Simulation summary

Calculations on ordered Ge₀.₁₂₅Si₀.₈₇₅ in #217 with r²SCAN yield a shear modulus of elasticity of 67 GPa and a Young modulus of 163 GPa.
Calculations on TaRu₅ in #189 with r²SCAN yield a shear modulus of elasticity of 155 GPa and a Young modulus of 397 GPa.
With r²SCAN, we obtain for Li₂PdO₃ in #12 a shear modulus of elasticity of 66 GPa and a Young modulus of 168 GPa.
Calculations on Al2BiSb in P-4m2 with r2SCAN+rVV10 yield a shear modulus of elasticity of 29 GPa and a Young modulus of 73 GPa.